Simulation summary

We ran r2SCAN+rVV10 on rev-vdW-DF2 geometries on an ordered monolayer of the sulfonic acid C4H10O3S (R-SO3H → RSO3* + ½ H2, R = butyl) on bare Pt(111) surface (2-molecule cell, 4.28 molecules/nm²) (remark: not checked against measurements) and found that its work function of the bare surface is 5.84 eV.

We ran rev-vdW-DF2 with HSE06 band edges on cadmium-site vanadium in zinc-blende CdS (μ_i = μ_i(pure element) for every species) (remark: not checked against measurements) and found that its formation energy with the Fermi level at midgap is -0.17 eV and its equilibrium charge state for a mid-gap Fermi level is 1 e.

We ran DFT (r2SCAN) on an O atom (bonded to 2 In and 2 Zn; 3.09 Å from the defect) at an O vacancy (charge +2; the missing O was bonded to 4 Zn; nearest metals Zn at 2.5 Å, Zn at 2.6 Å, Zn at 2.6 Å, Zn at 2.9 Å and Zn at 3.0 Å) in amorphous indium gallium zinc oxide with an atomic ratio of In:Ga:Zn = 5:1:6 (remark: such values missed their lab check; a learned potential made the glass) and found that its ¹⁷O quadrupolar coupling constant C_Q is 4.53 MHz and its electric-field-gradient (EFG) asymmetry η is 0.14.

We ran ωB97M-V//r2SCAN+rVV10 on the etch reaction NiF2(s) + 2 H(Me2amd)(g) → Ni(Me2amd)2(g) + 2 HF(g) (Me2amd = N,N'-dimethylacetamidinate) of bulk NiF2 in P42/mnm (remark: only r2SCAN+rVV10 has a lab check's verdict) and found that its overall reaction energy per atom removed is 2.93 eV.

We ran hybrid DFT (HSE06) on the Se_Si–Ga_Si center in diamond cubic Si in Fd-3m (charge 0, spin 1/2, about C3v symmetry, nucleus: Si with 4 Si at 2.36 Å, 5.84 Å from the atom with the most spin, mean of 3 alike) (remark: probably depends on the cell's size) and found that its local spin population from Voronoi analysis is 0.004 electrons, its integrated s spin density inside the atomic PAW sphere is 0.002 electrons and its p-projected spin magnetization within the atom's PAW sphere is 0.001 electrons.

When an unsupported 6-cation-layer HfO2 (-111) slab cleaved from the monoclinic P21/c phase (gadolinium doping in the second cation plane, 2 Gd in place of Hf plus 1 O vacancy per 44 Å², bare surfaces) is calculated with LDA on r2SCAN+rVV10 geometries (remark: not checked against measurements; includes a move of the O vacancy to the surface), the doping reaction energy (reactant: bixbyite Gd2O3, by-product: monoclinic HfO2) is 0.125 eV per Gd and the change in vacuum-level discontinuity on dopant incorporation (surface near the dopants minus remote surface) is -0.32 eV.

We ran hybrid DFT (HSE06) on a-In-Sb-O (In:Sb = 5:1) containing an H_i defect (remark: a learned potential made the glass; not checked against measurements; the RPA puts such levels lower in energy; some of its traps are shallow in r2SCAN, and may ionise in a larger cell) and found that its standard deviation of the (+1/-1) charge transition level over sites is 0.16 eV and its standard deviation of the (+1/-1) charge transition level over sites, after any downhill hop in each charge state is 0.19 eV.

When the P_i defect in AlN2Ti in I41/amd (P replaces N and the displaced N goes off-lattice (lowest-energy site), neighbours 3 Al/3 Ti/2 N) is calculated with DFT (r2SCAN), the ħω_min of the three P normal modes (frozen host) is 56 meV, the energy quantum of the second-highest of the three localised phosphorus vibrations with the host held fixed is 57 meV and the highest P vibrational frequency ħω in the rigid-lattice approximation is 64 meV.

We ran r2SCAN+rVV10 on polar o-HfO2 (011) (bulk Pmn2_1, free-standing slab, 5 cation layers) (indexed on a 3.4 × 5.1 × 3.8 Å cell, at -1.5% biaxial strain, bare, faces named by its polarization as cut) (remark: not checked against measurements; the film left that phase as it relaxed, and what it became depends on the search; the k-mesh can miss a band edge) and found that its ionization potential of the positively poled surface is 7.01 eV, its ionisation energy I of the surface with negative bound charge is 7.01 eV, its electron affinity (EA) on the face with positive polarisation charge is 2.56 eV, its P− surface electron affinity is 2.56 eV and its calculated band gap (counting any surface states) is 4.45 eV.

We ran r2SCAN+rVV10 on the reaction C=C + HBr → C(Br)-CH of one molecule with one C=C bond in hydrogenated amorphous carbon (a-C:H) with 36% H (modelled as C96H54) (at one 1.34 Å bond picked as typical, with the attacked C bonded to 1 H and 2 C, and the double bond's other C to 3 C at angles of 113° and 127° to the bond) (remark: the glass is a bond-switching model; the highest of 2 saddles) and found that its zero-point energy correction to the transition-state energy relative to the free gas and the empty glass is 0.10 eV.

When the etch step (*N)3Si(OH) + H2O(g) → (*N)2Si(OH)2 + *NH (H2O breaking the Si-N back bond) on NH2/NH-terminated a-Si3N4 (4.3 NH2 nm⁻², 4.3 NH nm⁻²) (attack on the 1.77 Å bond of the Si with pre-reaction bonds to O (1.65 Å) and N (1.74, 1.75, 1.77 Å), in a cell of 1.16 nm²) is calculated with rev-vdW-DF2//r2SCAN+rVV10 (remark: not checked against measurements; its edge-sharing tetrahedra may be unusually reactive; one patch of a glass that a learned potential made; one site of one small amorphous model; the surface is metastable, as it has a lower form), the product energy minus the sum of the isolated reactant energies is 0.64 eV.

We ran ωB97X-D3(BJ) on the protonolysis reaction AlH(C2H5)2(g) + H2(g) → AlH2(C2H5)(g) + C2H6(g) and found that its entropy change from separated reactants to the transition state on the singlet potential energy surface at 298 K and 1 bar is -125.8 J/(mol K) and its zero-point energy correction to the activation enthalpy from separated reactants (singlet pathway) is 15.3 kJ/mol.

When an α-In2Se3-type In2SeTe2 monolayer ordered Te-In-Se-In-Te upward (octahedral-metal form with centred middle anion (AbCaB), at the polar phase's lattice) is calculated with DFT (r2SCAN) (remark: not checked against measurements), the ΔE_tot w.r.t. the polar polymorph is 419.43 meV per 5-atom cell.

When the nucleophilic cleavage by F⁻ of the Si–N bond in the SiF3-N(SiH3)2 cluster model of Si3N4 in aqueous media (4 additional explicit H₂O, etchant at 1 mol L⁻¹, associative reaction path) is calculated with r2SCAN-D4/SMD//B3LYP-D4 (remark: this method missed its lab check), the relative Gibbs energy of TS4 (Si-N bond breaking, 25 °C, separated reactants set to zero) is -38.0 kJ/mol and the ΔG_PC relative to isolated reactants (T = 25 °C) is -63.8 kJ/mol.

We ran RPBE-D3(0) on r2SCAN+rVV10 geometries on one O atom on free-standing graphene with a single C vacancy whose 3 rim atoms are replaced by N (at the transition state for passing through) (remark: bonds of the sheet break open) and found that its net spin magnetisation is 0.97 μB.

We ran HSE06+rVV10 on r2SCAN+rVV10 geometries on free-standing defect-free H-phase WSe2 monolayer with one Ta adatom, at 2% biaxial tensile strain (remark: not checked against measurements; the top is a crossing of two electronic states; a trap on the path costs more to leave; assumes that the spin changes freely) and found that its out-of-plane migration barrier through the layer from the landing site is 0.25 eV.

We ran PBE0-D3(BJ)/SMD//B3LYP-D4 on silicon nitride Si-N scission by OH⁻ with N(CH3)4⁺ (aqueous, cluster model Si(NHSiH3)2(NH2)-NH2) (reactants plus 3 explicit H2O, preformed etchant complex conc. 1 M, associative mechanism) (remark: this method missed its lab check; ωB97M-V's Si-N barriers are far below those from measured etch rates) and found that its Gibbs energy of activation at 25 °C taken as the largest increase from the reactants or any preceding minimum is 51.8 kJ/mol and its log10(k_Eyring/s⁻¹) per bond at 25 °C with 1 mol/L pre-associated etchant is 3.7.

When SiCl3OCH3 on the Si-terminated ZrSi2(021) surface (axes c < a < b) is calculated with r2SCAN+rVV10//rev-vdW-DF2 (remark: the same calculation in rev-vdW-DF2 missed its lab check on binding energies; an adsorbed state has a lower form, perhaps behind a barrier), the Gibbs free energy change on adsorption (harmonic) at 200 °C and 10 Pa is 0.82 eV, the Gibbs free energy change on adsorption (harmonic) at 300 °C and 10 Pa is 1.07 eV and the Gibbs free energy change on adsorption (harmonic) at 400 °C and 10 Pa is 1.33 eV.

When CH3CH(CH3)OH* → CH3CH(CH3)O* + H*, Ru(0001), 1.9 chd nm⁻² precoverage (1.59 nm² cell, chd: 1,3-cyclohexadiene) is calculated with optB88-vdW//rev-vdW-DF2 (remark: the same calculation in rev-vdW-DF2 missed its lab check on clean surfaces' barriers; the clean surface's cell may differ in width), the ΔE_TS relative to the clean surface (gas-phase reference for both) is -0.12 eV.

When the Ru_Sn defect in rutile O2Sn (spin-polarized, total moment 3 μB at charge state +1 and 2 μB at charge state 0) is calculated with hybrid DFT (HSE06) (remark: such barriers missed their lab check, and real ones can be far lower), the classical activation energy for electron capture at charge +1, from the CC diagram is 0.23 eV, the Marcus activation energy for electron capture by the defect in charge state +1 is 0.24 eV, the height of the crossing point above the initial-state minimum in the configuration coordinate diagram, hole capture at q = 0 is 0.18 eV and the Marcus-theory energy barrier to hole capture, initial charge 0 is 0.17 eV.

When thermal ALD of Ni2Al3 on Al-terminated Ni2Al3(10-11) from Ni(acac)2, then AlCl3, then H2 (doses: 10 Pa for 2 s then 100 Pa for 10 s then 100 Pa for 10 s, with 5 s purges, acac: acetylacetonate) is calculated with a mean-field microkinetic model on optB88-vdW//rev-vdW-DF2 (worse than guessing on published processes) (remark: this model missed its lab check; the precursor already loosens a ligand as it lands; the model has no sink for the precursor's carbon, so any that stays limits growth; saturation is unsure, as dense layers rebuild the surface; no growth of Ni2Al3, with solid C favoured; that may be false, as this functional puts deposition too far uphill; not yet steady), the net Al growth per cycle at 300 °C is -0.031 atoms/nm², the net Ni growth per cycle at 300 °C is -0.020 atoms/nm², the net Al growth per cycle at 400 °C is -0.063 atoms/nm² and the net Ni growth per cycle at 400 °C is -0.014 atoms/nm².

When the gas-phase protolysis Sc(Me-amd)Cp2 + HI → Sc(Me-amd)CpI + CpH (Me-amd: N,N'-dimethylacetamidinate) is calculated with ωB97M-V//ωB97X-D3(BJ) (remark: this method missed its lab check on transition metals' reaction enthalpies), the ΔH_r(T = 298 K) is -23.6 kJ/mol, the reaction free energy ΔG at 100 °C and 1 bar is -34.2 kJ/mol, the reaction free energy ΔG at 200 °C and 1 bar is -36.7 kJ/mol, the reaction free energy ΔG at 300 °C and 1 bar is -39.1 kJ/mol and the reaction free energy ΔG at 400 °C and 1 bar is -41.2 kJ/mol.

We ran DFT (r2SCAN) on a Ga atom (with a share of the trapped electrons; neighbours O at 1.85, 1.86 and 1.90 Å; nearest metal Ga at 2.39 Å; 3.2 Å from the defect) at interstitial H (charge -1; as a hydroxyl; nearest metals Ga at 2.5 Å, Ga at 2.5 Å, Ga at 2.5 Å, Zn at 2.6 Å and Ga at 3.2 Å) in amorphous Ga-Zn-O with Ga:Zn = 5:1 (remark: a learned potential made the glass; metals trap two of the electrons) and found that its additional s electron count in the atom's sphere compared with its defect-free value is 0.08.

We ran PBEsol ΔSCF on r2SCAN geometries on the Y_Zr–F_O center in monoclinic O2Zr (charge 0, on the O site with 3 Zr at 2.05 to 2.16 Å, atom: F with 2 Zr at 2.13 to 2.27 Å, 1 Y at 2.24 Å and 4 O at 2.51 to 2.76 Å, part of the defect) (remark: such values missed their lab check, which had only other elements) and found that its F 1s core-level binding energy shift relative to substitutional F on the O site in charge state +1 is -0.22 eV.

When a 6-atom Al cluster on the bare TaC(100) surface (most stable cluster geometry obtained, surface reaction not included) is calculated with r2SCAN+rVV10 (remark: this method missed its lab check), the per-atom dissociation energy of the supported cluster into isolated adatoms is 0.32 eV, the E_form per atom (vs. bulk metal) is 0.07 eV, the binding energy per atom relative to free atoms (positive = bound) is 3.67 eV, the splitting energy into 4-atom + 2-atom adsorbed clusters is 0.10 eV and the splitting energy into 3-atom + 3-atom adsorbed clusters is 0.32 eV.

We ran PBEsol on HSE06 geometries on the Y_Al–Ge_Al center in wurtzite AlN (charge 0, spin 1/2, about C1 symmetry, nucleus: N with 2 Al at 1.83 to 1.84 Å, 1 Ge at 1.91 Å and 1 Y at 2.19 Å, 1.91 Å from the atom with the most spin) (remark: this charge is never the stable one) and found that its ¹⁴N Fermi contact hyperfine constant is 43.4 MHz, its axial part b of the ¹⁴N hyperfine interaction (A∥ = a_iso + 2b) is 5.36 MHz and its local spin population from Voronoi analysis is 0.118 electrons.

When the reaction MoO2Br2* → MoOBr2* + O* on Si-terminated tetragonal MoSi2(112) precovered with 7.3 H per nm² (1.24 nm² cell) is calculated with rev-vdW-DF2 (remark: this method missed its lab check on clean surfaces' barriers; the surface itself rearranges; the layer rearranges into a higher form than its reference, and a lower one may exist), the forward activation barrier from the adsorbed reactant is 0.68 eV, the transition-state energy relative to the gas-phase reactant is -2.23 eV and the ΔE_TS relative to the clean surface (gas-phase reference for both) is 0.53 eV.

When an N atom (in C6H16HfN2; bonded to 2 C and Hf; one of 2 alike) of the adsorbed product of the step O-H* + O-Hf(NEtMe)3* → (O)2Hf(NEtMe)2* + HNEtMe (earlier: Hf(NEtMe)4 binds at O-H and loses NEtMe as HNEtMe) on amorphous Ta2O5 with 4.7 OH per nm² (coverage 0.79 per nm²) is calculated with r2SCAN+rVV10 (remark: one small patch, and a learned potential made the glass; the surface is metastable, as it has a lower form; the product may have lower forms), the shortest N–C bond length is 1.45 Å, the max. N-C bond distance is 1.46 Å, the d(N–Hf) is 2.02 Å and the z − z(top heavy atom of the adsorbate-free surface) is 1.5 Å.

When an O atom (bonded to 2 Ga and 1 Zn; 2.89 Å from the defect) at an O vacancy (charge 0; the missing O was bonded to 2 Ga and 1 Zn; nearest metals Ga at 1.6 Å, Ga at 1.7 Å, Zn at 2.7 Å, Ga at 3.4 Å and Zn at 3.5 Å) in amorphous indium gallium zinc oxide with an atomic ratio of In:Ga:Zn = 2:3:1 is calculated with HSE06 on r2SCAN geometries (remark: such values missed their lab check; a learned potential made the glass), the ¹⁷O quadrupolar coupling constant C_Q is 6.25 MHz.

We ran DFT (r2SCAN) on the V_O–Ti_Ga center in monoclinic Ga2O3 (Ga site: 6-fold O coordination, mean distance 2.00 Å, O site: 3-fold Ga coordination, mean distance 1.87 Å, net moment 1 μB (q = +2) and 0 μB (q = +1), metastable geometry for q = +2) (remark: one charge is never the lowest (negative U); the pair isn't bound at some charges) and found that its mass-weighted structural difference ΔQ = (Σ m_i ΔR_i²)^½ between charge states +2 and +1 is 3.45 amu^½ Å and its largest atomic displacement between the +2 and +1 charge states is 0.25 Å.

We ran r2SCAN molecular dynamics on the recoil ejection of Br from the surface of initially clean Al(111) with 3.6 Br atoms added per nm² (outermost Br atom with 1 Br-Al bond to the surface, 3.5 eV recoil along the outward surface normal, 0.83 nm² cell, 0 K, single trajectory) and found that its potential energy change at 21.15 fs is 0.59 eV, its potential energy change at 39.6 fs is 1.12 eV, its potential energy change at 66.87 fs is 1.51 eV, its potential energy change at 107.4 fs is 1.70 eV, its potential energy change at 150.17 fs is 2.18 eV and its potential energy change at 193.02 fs is 3.02 eV.

When thermal ALD of Ir on Ir(100) from Ir(hfac)(CO)2, then O2, then H2 (doses: 10 Pa for 2 s then 100 Pa for 10 s then 100 Pa for 10 s, with 5 s purges, hfac: hexafluoroacetylacetonate) is calculated with a mean-field microkinetic model on optB88-vdW//rev-vdW-DF2 (worse than guessing on published processes) (remark: this model missed its lab check; the model has no sink for the precursor's carbon, so any that stays limits growth; self-limited growth; the outcome rests on a by-product's vapour pressure, which is very unsure; the cycles swing, perhaps falsely, and their mean is taken), the net Ir growth per cycle at 400 °C is 0.56 atoms/nm².